1. barium manganese zirconium oxide Ba$_{3}$Mn$_{2}$ZrO$_{9}$ (#194), at 300 K: r²SCAN+U frequency ω at which the normalized cumulative κ$_{L}$ of 100 nm grains reaches 50% 77 cm⁻¹, frequency ω at which the normalized cumulative κ$_{L}$ of 100 nm grains reaches 90% 316 cm⁻¹
2. ordered NiGe$_{0.125}$Si$_{0.875}$ (#2), at 600 K: r2SCAN frequency ω at which the normalized cumulative κ$_{L}$ of 100 nm grains reaches 50% 75 cm⁻¹, frequency ω at which the normalized cumulative κ$_{L}$ of 100 nm grains reaches 90% 149 cm⁻¹
3. Zn$_{2}$SnGeAs$_{4}$ (#82), at 300 K: r2SCAN frequency ω at which the normalized cumulative κ$_{L}$ of 100 nm grains reaches 50% 62 cm⁻¹, frequency ω at which the normalized cumulative κ$_{L}$ of 100 nm grains reaches 90% 134 cm⁻¹
4. CuCr(PO$_{4}$)$_{2}$ (#11), at 300 K: r²SCAN+U frequency ω at which the normalized cumulative κ$_{L}$ of 100 nm grains reaches 50% 95 cm⁻¹, frequency ω at which the normalized cumulative κ$_{L}$ of 100 nm grains reaches 90% 209 cm⁻¹
5. lithium manganese oxide LiMnO$_{4}$ (#63), at 300 K: r2SCAN frequency ω at which the normalized cumulative κ$_{L}$ of 100 nm grains reaches 50% 74 cm⁻¹, frequency ω at which the normalized cumulative κ$_{L}$ of 100 nm grains reaches 90% 146 cm⁻¹
6. In$_{2}$TeO$_{6}$ (#58), at 600 K: r2SCAN frequency ω at which the normalized cumulative κ$_{L}$ of 100 nm grains reaches 50% 73 cm⁻¹, frequency ω at which the normalized cumulative κ$_{L}$ of 100 nm grains reaches 90% 161 cm⁻¹
7. YTiO$_{3}$F (#12), at 300 K: r2SCAN frequency ω at which the normalized cumulative κ$_{L}$ of 100 nm grains reaches 50% 84 cm⁻¹, frequency ω at which the normalized cumulative κ$_{L}$ of 100 nm grains reaches 90% 375 cm⁻¹
8. cesium lanthanum sulfide CsLaS$_{2}$ (#166), at 300 K: r²SCAN+rVV10 frequency ω at which the normalized cumulative κ$_{L}$ of 100 nm grains reaches 50% 58 cm⁻¹, frequency ω at which the normalized cumulative κ$_{L}$ of 100 nm grains reaches 90% 117 cm⁻¹
9. magnesium aluminum selenide MgAl$_{2}$Se$_{4}$ (#166), at 600 K: r²SCAN+rVV10 frequency ω at which the normalized cumulative κ$_{L}$ of 100 nm grains reaches 50% 78 cm⁻¹, frequency ω at which the normalized cumulative κ$_{L}$ of 100 nm grains reaches 90% 128 cm⁻¹
10. CuPdO2 (Pmna), at 300 K: r2SCAN frequency ω at which the normalized cumulative κ$_{L}$ of 100 nm grains reaches 50% 104 cm⁻¹, frequency ω at which the normalized cumulative κ$_{L}$ of 100 nm grains reaches 90% 216 cm⁻¹
11. Ba2SrY2Cu2PtO10 (C2/m), at 300 K: r2SCAN frequency ω at which the normalized cumulative κ$_{L}$ of 100 nm grains reaches 50% 76 cm⁻¹, frequency ω at which the normalized cumulative κ$_{L}$ of 100 nm grains reaches 90% 305 cm⁻¹
12. ordered Sr$_{0.2}$Ca$_{0.8}$S (#12), at 300 K: r2SCAN frequency ω at which the normalized cumulative κ$_{L}$ of 100 nm grains reaches 50% 113 cm⁻¹, frequency ω at which the normalized cumulative κ$_{L}$ of 100 nm grains reaches 90% 207 cm⁻¹
13. SrHgO2 (R-3m), at 600 K: r2SCAN frequency ω at which the normalized cumulative κ$_{L}$ of 100 nm grains reaches 50% 49 cm⁻¹, frequency ω at which the normalized cumulative κ$_{L}$ of 100 nm grains reaches 90% 140 cm⁻¹
14. ordered ZnSe$_{0.2}$S$_{0.8}$ (#119), at 300 K: r2SCAN frequency ω at which the normalized cumulative κ$_{L}$ of 100 nm grains reaches 50% 67 cm⁻¹, frequency ω at which the normalized cumulative κ$_{L}$ of 100 nm grains reaches 90% 135 cm⁻¹
15. MnAl2SeS3 (P1), at 600 K: r2SCAN frequency ω at which the normalized cumulative κ$_{L}$ of 100 nm grains reaches 50% 56 cm⁻¹, frequency ω at which the normalized cumulative κ$_{L}$ of 100 nm grains reaches 90% 124 cm⁻¹
16. Tl2B2Se7 (C2/c), at 300 K: r²SCAN+rVV10 frequency ω at which the normalized cumulative κ$_{L}$ of 100 nm grains reaches 50% 22 cm⁻¹, frequency ω at which the normalized cumulative κ$_{L}$ of 100 nm grains reaches 90% 115 cm⁻¹